{"formula": "LiSr₃Ru₂O₉", "sg": "P-3, no. 147", "case": "point defect Ca_Sr (site 1 of 2), sublattice concentration 1/9", "xc": "HSEsol", "density of states within about 0.4 eV of the Fermi level [states/eV per atom]": 0.414}
{"formula": "FeNb2Te6", "sg": "C2/m", "xc": "r2SCAN+rVV10", "density of states within about 0.4 eV of the Fermi level [states/eV per atom]": 0.381, "spin polarisation near the Fermi level [%]": -0.75, "largest spin moment on one atom [μB]": 2.849}
{"formula": "Ir2Rh3Pt2", "sg": "C2/m", "xc": "LDA", "density of states within about 0.4 eV of the Fermi level [states/eV per atom]": 1.355}
{"formula": "Y3Al4Ge2", "sg": "P31m", "case": "neutral Al-on-Ge antisite, 27-atom cell", "xc": "BEEF-vdW", "remark": "doubtful: the average over energy may be far from the value at the Fermi level itself, and can even change the other way", "density of states within about 0.4 eV of the Fermi level [states/eV per atom]": 0.444}
{"formula": "V₃W₃N₄", "sg": "P4mm, no. 99", "case": "neutral point defect Vac_V (site 2 of 3), cell size N_atoms = 40", "xc": "r2SCAN", "density of states within about 0.4 eV of the Fermi level [states/eV per atom]": 0.465}
{"formula": "Pt₃Pd₅", "sg": "R-3m, no. 166", "xc": "r2SCAN", "density of states within about 0.4 eV of the Fermi level [states/eV per atom]": 1.567}
{"formula": "HfNb₁₁Mn₈Ru₄", "sg": "I4/mmm, no. 139", "xc": "HSEsol", "density of states within about 0.4 eV of the Fermi level [states/eV per atom]": 0.342}
{"formula": "Ni2Ge", "sg": "P63/mmc", "case": "Cr substituting for Ge, 25% Cr", "xc": "r2SCAN", "density of states within about 0.4 eV of the Fermi level [states/eV per atom]": 0.674, "spin polarisation near the Fermi level [%]": 4.35, "net spin moment of the cell [μB]": 4.049, "largest spin moment on one atom [μB]": 2.799}
{"formula": "Ta4InC3", "sg": "P63/mmc", "case": "Ge substituting for C (site 1 of 2), 16.7% Ge", "xc": "r2SCAN", "density of states within about 0.4 eV of the Fermi level [states/eV per atom]": 0.399}
{"formula": "Al₅Si", "sg": "P31m, no. 157", "case": "point defect Sb_Si, sublattice concentration 1/12", "xc": "PBEsol+D3(BJ)", "density of states within about 0.4 eV of the Fermi level [states/eV per atom]": 0.432}
{"formula": "Y3SnTe2", "sg": "Immm", "xc": "HSEsol", "density of states within about 0.4 eV of the Fermi level [states/eV per atom]": 0.274}
{"formula": "TiV", "sg": "P4/nmm, no. 129", "case": "point defect Nb_Ti, sublattice concentration 1/16", "xc": "r2SCAN", "density of states within about 0.4 eV of the Fermi level [states/eV per atom]": 1.470}